Simulation summary

When Hf3Nb3C4 (hafnium niobium carbide) in P3m1 (P = 8 GPa) is calculated with vdW-DF-cx, the density of states within about 0.2 eV of the Fermi level is 0.565 states/eV per atom. We ran r2SCAN+rVV10 on the Mo-Co-Ni compound Mo2CoNi in Pmmm and found that its density of states within about 0.2 eV of the Fermi level is 0.699 states/eV per atom. We ran WC on VMoN2 (vanadium molybdenum nitride) in P-6m2 and found that its density of states within about 0.2 eV of the Fermi level is 0.478 states/eV per atom and its mean Fermi velocity is 4.203 10⁵ m/s. We ran PBE+D3(BJ) on AgScOSe in Pmm2 and found that its density of states within about 0.2 eV of the Fermi level is 0.225 states/eV per atom and its mean Fermi velocity is 6.724 10⁵ m/s. We ran GFN1-xTB (tight binding) on WZrS4 (tungsten zirconium sulfide) in P-6m2 (remark: doubtful: it relaxed to a cell whose proportions differ from the given one's by over 8%) and found that its density of states within about 0.2 eV of the Fermi level is 0.184 states/eV per atom, its shear modulus (Hill average) is 24.31 GPa, its Young's modulus (Hill average) is 64.01 GPa, its elastic constant C11 is 148.5 GPa, its elastic constant C12 is 57.89 GPa and its elastic constant C13 is 18.31 GPa. We ran PBE on Co2PtSi6 (cobalt platinum silicide) in Immm and found that its density of states within about 0.2 eV of the Fermi level is 0.277 states/eV per atom. When TiAlCu2 in P4mm is calculated with PBE, the density of states within about 0.2 eV of the Fermi level is 0.635 states/eV per atom and the mean Fermi velocity is 3.658 10⁵ m/s. When titanium arsenide in P6_3/mmc (biaxial ε_∥ = +2%, (0001) plane) is calculated with LDA, the density of states within about 0.2 eV of the Fermi level is 0.510 states/eV per atom. When the Co-Ni-Cu compound CoNi2Cu in P-6m2 is calculated with WC, the density of states within about 0.2 eV of the Fermi level is 1.203 states/eV per atom, the mean Fermi velocity is 2.818 10⁵ m/s, the spin polarisation near the Fermi level is -69.91 % and the largest spin moment on one atom is 1.749 μB. We ran PBE on WReS3Te in P3m1 and found that its density of states within about 0.2 eV of the Fermi level is 0.463 states/eV per atom, its largest spin moment on one atom is 0.000 μB and its spin polarisation near the Fermi level is 8.56 %. When Pt2Ni2GeSi3 in Pm (-2.4% biaxial strain in the (010) plane, other dimensions held) is calculated with PBEsol, the density of states within about 0.2 eV of the Fermi level is 0.250 states/eV per atom, the energy relative to the unstrained cell is 20.56 meV/atom and the mean in-plane stress, positive in tension is -10.53 GPa. We ran LAK on dihafnium nitride in P4_2/mnm and found that its density of states within about 0.2 eV of the Fermi level is 0.373 states/eV per atom. When B3Al2Sb5 in R3m (P = 1.5 GPa) is calculated with PBE, the density of states within about 0.2 eV of the Fermi level is 0.092 states/eV per atom. When the Co-Pt-Ni compound Co2PtNi in Cmmm is calculated with LDA, the density of states within about 0.2 eV of the Fermi level is 1.246 states/eV per atom, the mean Fermi velocity is 2.930 10⁵ m/s, the spin polarisation near the Fermi level is -70.38 % and the largest spin moment on one atom is 1.673 μB. We ran LAK on NbTaSi2 (niobium tantalum silicide) in Pmmm and found that its density of states within about 0.2 eV of the Fermi level is 0.427 states/eV per atom and its mean Fermi velocity is 7.923 10⁵ m/s. We ran LDA (VWN) on hexagonal silver oxide and found that its density of states within about 0.2 eV of the Fermi level is 0.614 states/eV per atom and its mean Fermi velocity is 3.919 10⁵ m/s. We ran PBEsol on C11b NbSi2 in I4/mmm and found that its density of states within about 0.2 eV of the Fermi level is 0.315 states/eV per atom and its mean Fermi velocity is 6.749 10⁵ m/s. When RuWN2 (ruthenium tungsten nitride) in R-3m is calculated with PBEsol, the density of states within about 0.2 eV of the Fermi level is 0.592 states/eV per atom and the mean Fermi velocity is 5.473 10⁵ m/s. When molybdenum diarsenide in C2/m (under +1.8% shear between [001] and [010]) is calculated with PBE, the density of states within about 0.2 eV of the Fermi level is 0.357 states/eV per atom. When the Pt-Cu compound Pt3Cu in Pmmm (under uniaxial strain of -2.4% in the [001] direction) is calculated with SCAN, the density of states within about 0.2 eV of the Fermi level is 1.189 states/eV per atom and the mean Fermi velocity is 3.022 10⁵ m/s. We ran r2SCAN on the Ag-In compound Ag3In in P-3m1 (+2.4% biaxial (0001) strain at constant perpendicular cell length) and found that its density of states within about 0.2 eV of the Fermi level is 0.273 states/eV per atom, its energy relative to the unstrained cell is 11.60 meV/atom and its mean in-plane stress, positive in tension is 3.783 GPa. When iridium in Im-3m is calculated with PBE, the density of states within about 0.2 eV of the Fermi level is 1.723 states/eV per atom, the mean Fermi velocity is 3.920 10⁵ m/s, the spin polarisation near the Fermi level is -17.32 %, the largest spin moment on one atom is 0.480 μB and the energy relative to the fcc structure is 608.6 meV/atom. When RbGaCuAs2 (rubidium gallium copper arsenide) in P-4m2 is calculated with PBE (remark: doubtful), the density of states within about 0.2 eV of the Fermi level is 0.204 states/eV per atom. We ran PBE on the Ag-Cu-Ni-Sn compound AgCu3Ni2Sn2 in Amm2 (biaxial ε_∥ = +1.5%, (010) plane) and found that its density of states within about 0.2 eV of the Fermi level is 0.466 states/eV per atom, its energy relative to the unstrained cell is 3.128 meV/atom and its mean in-plane stress, positive in tension is 2.342 GPa. When the Ag-Ni-Cu-Al compound AgNiCu2Al4 in Pmmm is calculated with PBEsol, the density of states within about 0.2 eV of the Fermi level is 0.225 states/eV per atom. We ran PBE on Mg2Sn2As3 (magnesium tin arsenide) in R3m (biaxial ε_∥ = -3%, (10-10) plane) and found that its density of states within about 0.2 eV of the Fermi level is 0.327 states/eV per atom, its energy relative to the unstrained cell is 11.15 meV/atom and its mean in-plane stress, positive in tension is -2.653 GPa. We ran PBEsol on sodium superoxide in P4_2/mnm and found that its density of states within about 0.2 eV of the Fermi level is 1.579 states/eV per atom. We ran LDA on MoReSe3Te in P3m1 (at 3 GPa) and found that its density of states within about 0.2 eV of the Fermi level is 0.590 states/eV per atom, its spin polarisation near the Fermi level is 5.18 % and its largest spin moment on one atom is 0.221 μB. We ran PBE on Pb2ZrNbO6 in P4/mmm (+3.6% shear strain between [110] and [001]) (remark: doubtful: the cells may differ in a second way, such as a distortion that only some of them made, so their differences needn't come from the stated change) and found that its density of states within about 0.2 eV of the Fermi level is 0.310 states/eV per atom. When YNiC2 in Amm2 (-3% biaxial strain in the (001) plane, other dimensions held) is calculated with LDA, the density of states within about 0.2 eV of the Fermi level is 0.331 states/eV per atom, the mean Fermi velocity is 3.433 10⁵ m/s, the energy relative to the unstrained cell is 29.56 meV/atom and the mean in-plane stress, positive in tension is -14.32 GPa. When zirconium carbide in P6_3/mmc is calculated with PBE, the density of states within about 0.2 eV of the Fermi level is 0.102 states/eV per atom. We ran PBEsol on δ′-niobium nitride and found that its density of states within about 0.2 eV of the Fermi level is 0.206 states/eV per atom and its mean Fermi velocity is 4.713 10⁵ m/s.